{"compound": "Al(CH₃)F(ads) on RuAl(110) with Al/Ru termination", "method": "rev-vdW-DF2", "remark": "some starts fell apart, so it may be short-lived", "shortest bond from adsorbate Al to surface Ru [Å]": 2.45, "shortest bond from adsorbate Al to surface Al [Å]": 2.89, "shortest bond from adsorbate C to surface Ru [Å]": 2.37, "Al-C bond length within the adsorbate [Å]": 2.15, "C-H bond length within the adsorbate [Å]": 1.10, "Al-F bond length within the adsorbate [Å]": 1.67}